DFT results

MgZnF4 in P-421m
functional: PBE
E_form: -2.91 eV/atom

rhombohedral In2SiS in R3m
functional: r2SCAN+rVV10
remark: doubtful: it includes the strain energy of another functional's geometry
E_form: -0.19 eV/atom

rhombohedral CdZrS3 in R-3c
functional: SCAN
E_form: -1.28 eV/atom

NbW3 in Cmmm
functional: PBEsol
E_form: -0.05 eV/atom

In3Al3Sb4As2 in Cm
functional: PBE
remark: doubtful: it includes the strain energy of another functional's geometry
E_form: -0.17 eV/atom

rhombohedral WSiC2 in R3m
functional: r2SCAN
remark: doubtful: it includes the strain energy of another functional's geometry
E_form: 0.26 eV/atom

monoclinic Pt4NiPdSi3 in Pm
functional: r2SCAN
remark: doubtful: it includes the strain energy of another functional's geometry
E_form: -0.64 eV/atom

SnSSe in P3m1, sheet, 1 layer
functional: r2SCAN+D3(BJ)
remark: doubtful: it includes the strain energy of another functional's geometry
E_form: -0.42 eV/atom

rhombohedral InScAl2O6 in R3
functional: SevenNet-l3i5 (machine-learned potential)
E_form: -2.73 eV/atom

cubic caesium chloride in Pm-3m
functional: r2SCAN
remark: doubtful: it includes the strain energy of another functional's geometry
E_form: -2.20 eV/atom
measured: formation enthalpy = -106.3 kcal/mol (from solid metal and gaseous halogen)

Th2Se3S3 in Pm
functional: LDA
E_form: -1.48 eV/atom

SrPbHfTiO6 in Pmmm
functional: LDA
remark: doubtful: it includes the strain energy of another functional's geometry
E_form: -3.14 eV/atom